Formula, Space group, Functional, Remark, Result
"Pnma NaMgF3(010) on Pnma BaCO3(101), fit 2", -, r²SCAN+rVV10 with HSE06 band edges, -, valence-band edge of the film above that of the substrate -2.06 eV; conduction-band edge of the film above that of the substrate 1.28 eV
film of Ni₂Ge on GaAs(110), -, r²SCAN with HSE06 band edges, this method failed a lab check: a barrier's change between two contacts on one III–V crystal; this method failed a lab check: a barrier's change between two nitrides or other such compounds on Si or Ge, Φ_Bn 0.550 eV; Φ_Bp 0.676 eV
Fd-3m YNi2(111) on Fm-3m Li2O(111), -, r²SCAN+rVV10, this method failed a lab check: work of separation, work per unit area to separate the interface into two free surfaces 1.28 J m⁻²
Sc2Hf4Ta3, P63/mcm, PBEsol, -, calculated E_g 0.0 eV
TiTa₂C₂, R3̄m, r²SCAN, -, crystallographic density D_x 11.65 g/cm^3; E_hull (compound itself excluded from the hull) -24 meV/atom; cohesion energy 8.02 eV per atom; density of states at the Fermi level 0.19 per eV per atom
tetragonal YSi₂(001) on top of CaO(100), -, r²SCAN+rVV10, -, minimum distance across the interface d_min 1.78 angstrom; interface dipole potential 3.53 eV
Sr₃Pt gate on amorphous HfO₂, -, r²SCAN, a learned potential made the glass; this method failed a lab check: effective work function on HfO₂, "Φ_m,eff 3.21 eV"
(111) Th₆In₂O surface, Fm3̄m, r²SCAN, -, electron work function 3.5 eV